DFT results

* In3Al2GaP3As3 (space group Cm): HSEsol theoretical energy gap 1.26 eV